Calculated properties

Within r2SCAN, the (111) surface of Sr3Rh8B6 in Fmmm (ending in half a plane of Rh over B and Sr) is found to have an E_vac − E_F of 3.45 eV.
The nitrogen–silicon complex (N_As–Si_Ga) in zinc-blende GaAs was studied in r2SCAN, where its charge-state transition level (+/-) referenced to the VBM equals 0.93 eV.
A (10-1) slab of indium bismuth telluride In3BiTe in P21/m, no. 11 (In termination above Te) was studied in r²SCAN+rVV10, where its surface formation energy equals 0.41 J/m^2.
Within r²SCAN with HSE06 band edges, substitutional nickel on the carbon site (Ni_C) in 4H-SiC (2a site at x = 0, y = 0, z = 0.19, growth conditions giving the lowest defect formation energy) is found to have a charge-state +2 formation energy (E_F at the VB maximum) of 1.97 eV, a charge-state +1 formation energy (E_F at the VB maximum) of 3.50 eV, a charge-state 0 formation energy (E_F at the VB maximum) of 5.54 eV, a charge-state -1 formation energy (E_F at the VB maximum) of 8.36 eV and a charge-state -2 formation energy (E_F at the VB maximum) of 11.60 eV.
Within r2SCAN, the MgP2O6(010) surface in C2/c, no. 15 (2 O termination above Mg) is found to have a surface formation energy of 1.05 J/m^2.
Within r²SCAN with HSE06 band edges, interstitial hydrogen (H_i) in strontium phosphide Sr3P14 in P21/c, no. 14 (in the growth limit that most favours this defect) is found to have a charge-state +1 formation energy (E_F at the VB maximum) of -0.05 eV and a charge-state -1 formation energy (E_F at the VB maximum) of 3.34 eV.
the ordered Zr0.25Ti0.75Sb(10-11) surface in R3, no. 146 (Ti termination above Sb, Sb, Ti and Zr and, on the other side, TiSb termination above Sb) was studied in r2SCAN, where its average surface energy equals 0.97 J/m^2 and its half the trace of the mean surface stress tensor (tensile positive) equals 1.7 N/m.
Within r²SCAN+rVV10, the (001) surface of Ge4SeS3 in P-1 (ending in 2 Ge over 2 S) is found to have a surface formation energy of 0.26 J/m^2.